Calculated properties

Compound  Symmetry  Case  Method  Workfunction [eV]
PtGe₂ (platinum digermanide)  No. 58  (110) face, 8.5 Å thick film  WC  4.23
InPdPtLa  No. 160  (112̄0) face, 6.9 Å thick film  r²SCAN+SOC  3.49
Ga₃Co₄Mg  No. 166  (112̄0) face, 10.1 Å thick film  PBEsol  4.66
LaBr₂ (lanthanum dibromide)  -  Cl-on-Br substitution in a sheet, 1 in every 24 substituted  PBEsol  4.04